First-principles data

Task: estimate the PBE0-D3(BJ)//ωB97X-D3(BJ) result for the product complex of the gas-phase silylation Ni(EtCp)2 + SiH4 → Ni(EtCp)(SiH3) + EtCpH (triplet; EtCpH: 1-ethylcyclopentadiene) (remark: not checked against measurements).
Answer: enthalpy at 298 K relative to the separated reactants 84.7 kJ/mol

Q: What does PW6B95-D3(BJ)//ωB97X-D3(BJ) give for the reactant complex (RC) of the oxidative addition RhCl(CO)2(g) + PH3(g) → RhH(PH2)Cl(CO)2(g) (multiplicity: singlet) (remark: not checked against measurements)?
A: The enthalpy at 298 K relative to the separated reactants is -139.3 kJ/mol.

Task: estimate the PW6B95-D3(BJ)//ωB97X-D3(BJ) result for the reactant complex (RC) of the oxidative addition Ru(CO)4(g) + H2S(g) → RuH(SH)(CO)4(g) (multiplicity: singlet) (remark: not checked against measurements).
Answer: enthalpy at 298 K relative to the separated reactants -58.0 kJ/mol

Task: estimate the r2SCAN-D4//ωB97X-D3(BJ) result for the reactant-side complex (gas-phase ligand exchange, SiHCl2CH3 + Al(CH3)3 → SiCl2(CH3)2 + AlH(CH3)2) (multiplicity: singlet) (remark: not checked against measurements).
Answer: enthalpy at 298 K relative to the separated reactants -26.1 kJ/mol

Q: What does PW6B95-D3(BJ)//ωB97X-D3(BJ) give for an intermediate of the gas-phase ligand exchange NbH3Cp2 + AlCl3 → NbH3CpCl + AlCpCl2 (spin multiplicity 1, containing both the breaking and the forming bonds) (remark: not checked against measurements)?
A: The enthalpy at 298 K relative to the separated reactants is 20.5 kJ/mol.

Q: What does PW6B95-D3(BJ)//ωB97X-D3(BJ) give for the reactant complex of the gas-phase oxidative addition Ru(cod)(CO)2 + CH3OH → RuH(CH3O)(cod)(CO)2 (singlet; cod: 1,5-cyclooctadiene) (remark: not checked against measurements)?
A: The enthalpy at 298 K relative to the separated reactants is -29.0 kJ/mol.

Q: What does PBE0-D3(BJ)//ωB97X-D3(BJ) give for the prereaction complex for gas-phase formation of Ta(CH3CH2O)F4 and HF from TaF5 and CH3CH2OH by protonolysis (multiplicity: singlet) (remark: not checked against measurements)?
A: The enthalpy at 298 K relative to the separated reactants is -103.3 kJ/mol.

Task: estimate the ωB97M-V//ωB97X-D3(BJ) result for the gas-phase pre-insertion complex of SiH2I2 and GeH2 leading to GeH3SiHI2 (multiplicity: singlet) (remark: not checked against measurements).
Answer: enthalpy at 298 K relative to the separated reactants -44.0 kJ/mol

Q: What does r2SCAN-D4//ωB97X-D3(BJ) give for the product complex of the gas-phase abstraction Ti(N(CH3)2)2Cl2 + SiH3 → Ti(N(CH3)2)2Cl + SiH3Cl (spin multiplicity 2) (remark: not checked against measurements)?
A: The enthalpy at 298 K relative to the separated reactants is -7.6 kJ/mol.

Task: estimate the r2SCAN-D4//ωB97X-D3(BJ) result for the reactant-side complex (gas-phase ligand exchange, YCl3 + SiH2I2 → YCl2I + SiH2ClI) (multiplicity: singlet) (remark: not checked against measurements).
Answer: enthalpy at 298 K relative to the separated reactants -60.6 kJ/mol

Task: estimate the ωB97M-V//ωB97X-D3(BJ) result for the product complex of the gas-phase ligand exchange TiH(N(CH3)2)2Cl + SiH4 → TiH2(N(CH3)2)2 + SiH3Cl (multiplicity: singlet) (remark: not checked against measurements).
Answer: enthalpy at 298 K relative to the separated reactants 87.8 kJ/mol

Task: estimate the PW6B95-D3(BJ)//ωB97X-D3(BJ) result for the reactant complex of the gas-phase reaction Mo(MeCp)(CO)(NO) + C6H5OH → MoH(OC6H5)(MeCp)(CO)(NO) (singlet; second reactant: a molecular model of a phenolic hydroxyl; surface modeled: an oxidised carbon mask, or a resist) (remark: not checked against measurements).
Answer: enthalpy at 298 K relative to the separated reactants -105.2 kJ/mol

Q: What does r2SCAN-D4//ωB97X-D3(BJ) give for the reactant complex of the gas-phase ligand exchange Pt(MeCp)(CH3)3 + Al(C2H5)3 → Pt(C2H5)(MeCp)(CH3)2 + Al(C2H5)2(CH3) (multiplicity: singlet) (remark: not checked against measurements)?
A: The enthalpy at 298 K relative to the separated reactants is -12.2 kJ/mol.

Q: What does PBE0-D3(BJ)//ωB97X-D3(BJ) give for the reactant complex of the gas-phase protolysis Hf(NH2)F3 + NH3 → Hf(NH2)2F2 + HF (singlet) (remark: not checked against measurements)?
A: The enthalpy at 298 K relative to the separated reactants is -85.5 kJ/mol.

Q: What does PBE0-D3(BJ)//ωB97X-D3(BJ) give for the reactant complex of the gas-phase insertion MoBr4 + SiF2 → Mo(SiBrF2)Br3 (triplet) (remark: not checked against measurements)?
A: The enthalpy at 298 K relative to the separated reactants is -23.3 kJ/mol.

Q: What does r2SCAN-D4//ωB97X-D3(BJ) give for the gas-phase RuH2(PF3)4 + OH abstraction product complex before separation into RuH(PF3)4 and H2O (spin multiplicity 2) (remark: not checked against measurements)?
A: The enthalpy at 298 K relative to the separated reactants is -183.3 kJ/mol.